Formula	Space group	Theory	Near-Fermi-level density of states (DOS, window half-width ≈ 0.4 eV) [states/eV per atom]	Spin polarisation of the electronic states near the Fermi level [%]	Largest local spin magnetic moment μ_spin [μB]
MoMnGaC (molybdenum manganese gallium carbide)	P-3m1	v2-sregTM	0.432	-29.54	2.257
CaIrFeGe2 (calcium iridium iron germanide)	I-4m2	r2SCAN meta-GGA	0.549	-12.90	2.803